Simulation summary

When tetragonal SrThSc2Si2 (space group P4/nmm) is calculated with DFT (PBEsol), the calculated VBM–CBM gap is 0.00 eV.
When orthorhombic La2Ru2Rh (space group Cmce) is calculated with r2SCAN+rVV10, the calculated VBM–CBM gap is 0.00 eV.